Task: estimate the HSE06 result for a N-for-O substitution (NO) in C-type Sc2O3 (lowest-energy configuration for each charge state) (remark: not checked against measurements).
Answer: charge-state transition level (0/−) referenced to the VBM 2.19 eV, d(ET − EV)/dp, 0/-1 level 5 meV/GPa and shift per unit pressure of the (0/-1) trap depth measured from the conduction band edge, EC − ET 3 meV/GPa

Task: estimate the B3LYP-D4/C-PCM result for the first activated complex formed when an aqueous H2F3⁻ ion breaks the silicon–oxygen bond of the SiO2 model compound SiF3-OSi(OH)3 (3 further explicit waters, etchant at 1 mol/L, associative path; at this point: Si-F forms).
Answer: d(Si–O) for the bond to the leaving group 1.575 Å, unsigned wavenumber of the imaginary mode 102 cm⁻¹, internuclear distance of the nascent Si–F bond 2.619 Å and angle of the bond being formed to the leaving-group bond 80 degrees

Task: estimate the r²SCAN+rVV10 result for InCl3 adsorbed on the hydroxylated anatase TiO2 (001) surface (4.7 terminal OH nm⁻²) (molecularly adsorbed at 0.78 per nm²) (remark: not checked against measurements; the real surface's reconstruction is left out; counts from the monomer, though the vapour can be largely dimers).
Answer: adsorption energy (negative if bound) -1.74 eV

Q: What does r²SCAN-D4//ωB97X-D3(BJ) give for the fragmentation of an isolated Mo(CO)(PF3) molecule into Mo(PF3)⁻ and CO upon electron attachment (remark: not checked against measurements; a ground state's spin is unsure)?
A: The thermochemical threshold at 0 K is 1.22 eV.

Q: What does HSE06 give for a Nb-for-Si substitution (NbSi) in sinoite (Si2ON2)?
A: The shortest Nb–O separation, defect charge +1 is 1.84 Å, the displacement of Nb from the lattice site in charge state +1 is 0.11 Å, the shortest Nb–O separation, defect charge 0 is 1.87 Å, the displacement of Nb from the lattice site in charge state 0 is 0.22 Å, the shortest Nb–O separation, defect charge -1 is 1.92 Å and the displacement of Nb from the lattice site in charge state -1 is 0.30 Å.

Task: estimate the r2SCAN result for Er on C's site in 3C-SiC [F-43m].
Answer: shortest Er–Si separation, defect charge +4 2.46 Å, displacement of Er from the lattice site in charge state +4 1.02 Å, shortest Er–Si separation, defect charge +3 2.46 Å, displacement of Er from the lattice site in charge state +3 1.03 Å, shortest Er–Si separation, defect charge +2 2.46 Å and displacement of Er from the lattice site in charge state +2 0.97 Å

Q: What does transition-state theory on r²SCAN+rVV10 give for the reaction Si2H6(g) → Si2H5* + H* (dissociative adsorption) at the two atoms of one dimer (bare Si and bare Si) on clean Si(001)-(2×1) under −1.5% biaxial strain (in-plane supercell area 2.29 nm²) (remark: this method missed its lab check on barriers)?
A: The log10(k/s⁻¹) from the adsorbed state at 800 °C is 10.7 and the log10(k/s⁻¹) from the adsorbed state at 1000 °C is 10.8.

Q: What does r²SCAN+rVV10 give for wurtzite-type GaN with yttrium substituted on 16.7% of the cation sites ((0001) thin film under +2% biaxial strain, one quasirandom Ga40Y8N48 supercell) (remark: not checked against measurements)?
A: The kt^2 is 9.0 %.